Simulation summary

[r2SCAN] Rh5Al2Si [Pbam, #55]: principal EFG component V_zz at the Al site = 1.62 ×10²¹ V/m², (V_xx − V_yy)/V_zz at the Al site = 0.04, Al NQCC (absolute value) = 5.75 MHz, Al NQR frequency ν_NQR (highest line) = 1.72 MHz, principal EFG component V_zz at the Si site = 2.44 ×10²¹ V/m², (V_xx − V_yy)/V_zz at the Si site = 0.63
[r2SCAN] Y5Ga2Te [I4/mcm, #140]: principal EFG component V_zz at the Ga site = 5.47 ×10²¹ V/m², (V_xx − V_yy)/V_zz at the Ga site = 0.55, Ga NQCC (absolute value) = 22.6 MHz, Ga NQR frequency ν_NQR (highest line) = 11.9 MHz, principal EFG component V_zz at the Te site = 7.10 ×10²¹ V/m², (V_xx − V_yy)/V_zz at the Te site = 0.00
[r2SCAN+rVV10] Cs2LiCuCl4 [Fddd, #70]: principal EFG component V_zz at the Cl site = 5.52 ×10²¹ V/m², (V_xx − V_yy)/V_zz at the Cl site = 0.51, Cl NQCC (absolute value) = 10.9 MHz, Cl NQR frequency ν_NQR (highest line) = 5.68 MHz
[r2SCAN] Cu2Ge2As3P [C2, #5]: principal EFG component V_zz at the Cu site = -2.07 ×10²¹ V/m², (V_xx − V_yy)/V_zz at the Cu site = 0.36, Cu NQCC (absolute value) = 11.0 MHz, Cu NQR frequency ν_NQR (highest line) = 5.64 MHz, principal EFG component V_zz at the Ge site = -1.06 ×10²¹ V/m², (V_xx − V_yy)/V_zz at the Ge site = 0.52
[r2SCAN+rVV10] ordered Hg0.8Zn0.2Te [R3m, #160]: principal EFG component V_zz at the Zn site = -0.74 ×10²¹ V/m², (V_xx − V_yy)/V_zz at the Zn site = 0.00, Zn NQCC (absolute value) = 2.18 MHz, Zn NQR frequency ν_NQR (highest line) = 0.653 MHz
[r2SCAN] NiCu4Sn [Pmmn, #59]: principal EFG component V_zz at the Ni site = 3.66 ×10²¹ V/m², (V_xx − V_yy)/V_zz at the Ni site = 0.25, Ni NQCC (absolute value) = 14.3 MHz, Ni NQR frequency ν_NQR (highest line) = 7.24 MHz, principal EFG component V_zz at the Sn site = -6.21 ×10²¹ V/m², (V_xx − V_yy)/V_zz at the Sn site = 0.40
[r2SCAN] Rb2Cu2ScS4 [C2/m]: principal EFG component V_zz at the Rb site = -5.16 ×10²¹ V/m², (V_xx − V_yy)/V_zz at the Rb site = 0.12, Rb NQCC (absolute value) = 16.7 MHz, Rb NQR frequency ν_NQR (highest line) = 8.35 MHz, principal EFG component V_zz at the Cu site = -4.77 ×10²¹ V/m², (V_xx − V_yy)/V_zz at the Cu site = 0.96
[r2SCAN] Ca2Ni3PdSn4 [P-4m2]: principal EFG component V_zz at the Ca site = 0.53 ×10²¹ V/m², (V_xx − V_yy)/V_zz at the Ca site = 0.08, Ca NQCC (absolute value) = 0.520 MHz, Ca NQR frequency ν_NQR (highest line) = 0.111 MHz, principal EFG component V_zz at the Pd site = 3.72 ×10²¹ V/m², (V_xx − V_yy)/V_zz at the Pd site = 0.00
[r2SCAN] Zr4Cu2In5 [P2/m, #10]: principal EFG component V_zz at the Cu site = -2.32 ×10²¹ V/m², (V_xx − V_yy)/V_zz at the Cu site = 0.63, Cu NQCC (absolute value) = 12.3 MHz, Cu NQR frequency ν_NQR (highest line) = 6.56 MHz
[r2SCAN] Eu2AlTiO6 [P21/c, #14]: principal EFG component V_zz at the Al site = -0.11 ×10²¹ V/m², (V_xx − V_yy)/V_zz at the Al site = 0.47, Al NQCC (absolute value) = 0.373 MHz, Al NQR frequency ν_NQR (highest line) = 0.108 MHz, principal EFG component V_zz at the Ti site = -0.35 ×10²¹ V/m², (V_xx − V_yy)/V_zz at the Ti site = 0.16
[r2SCAN] Ni3RhB2 [C2/m, #12]: principal EFG component V_zz at the Rh site = -1.19 ×10²¹ V/m², (V_xx − V_yy)/V_zz at the Rh site = 0.00
[r2SCAN+rVV10] LiAu3ZrTe4 [P-43m, #215]: principal EFG component V_zz at the Li site = 0.00 ×10²¹ V/m², principal EFG component V_zz at the Zr site = 0.00 ×10²¹ V/m², principal EFG component V_zz at the Te site = -22.2 ×10²¹ V/m², (V_xx − V_yy)/V_zz at the Te site = 0.00
[r2SCAN+rVV10] Y8Ga3Te4Se [R-3m]: principal EFG component V_zz at the Ga site = 6.81 ×10²¹ V/m², (V_xx − V_yy)/V_zz at the Ga site = 0.49, Ga NQCC (absolute value) = 28.2 MHz, Ga NQR frequency ν_NQR (highest line) = 14.6 MHz, principal EFG component V_zz at the Se site = 3.08 ×10²¹ V/m², (V_xx − V_yy)/V_zz at the Se site = 0.00
[r2SCAN+rVV10] RbRuH2Cl8 [P-1, #2]: principal EFG component V_zz at the Rb site = -0.60 ×10²¹ V/m², (V_xx − V_yy)/V_zz at the Rb site = 0.86, Rb NQCC (absolute value) = 1.94 MHz, Rb NQR frequency ν_NQR (highest line) = 1.08 MHz, principal EFG component V_zz at the Ru site = -3.60 ×10²¹ V/m², (V_xx − V_yy)/V_zz at the Ru site = 0.48
[r2SCAN] Ni2Sb [P4/nmm, #129]: principal EFG component V_zz at the Sb site = -7.17 ×10²¹ V/m², (V_xx − V_yy)/V_zz at the Sb site = 0.00, Sb NQCC (absolute value) = 94.1 MHz, Sb NQR frequency ν_NQR (highest line) = 28.2 MHz
[r2SCAN] BiSnO2F [P21/m, #11]: principal EFG component V_zz at the Bi site = -41.9 ×10²¹ V/m², (V_xx − V_yy)/V_zz at the Bi site = 0.26, Bi NQCC (absolute value) = 428 MHz, Bi NQR frequency ν_NQR (highest line) = 70.9 MHz, principal EFG component V_zz at the Sn site = -23.5 ×10²¹ V/m², (V_xx − V_yy)/V_zz at the Sn site = 0.04